Calculated properties

SevenNet-l3i5 (machine-learned potential) gives Co₃FeGe (space group Cmcm) (remark: without LO-TO splitting) a highest optical phonon frequency at Γ of 301 cm-1.
optB88-vdW gives As₂O₆Pd (space group P3̄1m) (-0.5% biaxial strain parallel to (101̄0)) a density of states within about 0.2 eV of the Fermi energy of 0.439 states/eV per atom.
PBEsol+D3 gives ordered KBr₀.₅I₀.₅ (space group P4/mmm) a direction-averaged hole mass m_h (harmonic mean) of 1.004 m_e, an isotropic shear modulus μ (Hill approximation) of 8.18 GPa, a Hill Young's modulus E_H of 21.14 GPa, a second-order elastic constant C11 of 27.85 GPa and a second-order elastic constant C12 of 19.10 GPa.
DFT (r2SCAN) gives O₄Pb₃ (space group Pbam) (remark: doubtful: two programs disagree under PBEsol) a lattice parameter a of 6.908 Å.
HSEsol gives Mg4Zn3CdTe8 (space group C2) a theoretical E_g (direct) of 2.466 eV.
WC predicts that MnPt₂Sc (space group P4/mmm) (-3.6% biaxial strain parallel to (001)) has a density of states within about 0.2 eV of the Fermi energy of 0.514 states/eV per atom, a Fermi-surface average of v_F of 4.120 10⁵ m/s, a spin polarization ratio near the Fermi energy of -58.29 %, a maximum local spin moment of 3.337 μB, a volumetric magnetocrystalline anisotropy K_mc (positive for easy axis, negative for easy plane) of 5.561 MJ/m³ and an orbital magnetic moment of the most magnetic element of 0.054 μB.
DFT (PBEsol) predicts that CdHg₄Se₂Te₃ (space group C2/m) has a mean atomic volume of 26 Å³/atom.
MS1 gives CN₂OSe₂ (space group P2₁2₁2₁) a theoretical bandgap energy of 1.3 eV.